{"formula": "the transition state of the gas-phase ligand exchange GeH4 + Al(C2H5)3 → GeH3CH2CH3 + AlH(C2H5)2", "case": "singlet path", "xc": "ωB97X-D3(BJ)", "d(Ge–H) of the breaking bond [Å]": 1.82, "Ge–H Mayer BO (bond being broken)": 0.36, "d(Al–C) of the breaking bond [Å]": 2.13, "Al–C Mayer BO (bond being broken)": 0.60, "incipient Ge–C bond distance [Å]": 2.34, "Mayer bond order of the forming Ge-C bond": 0.46}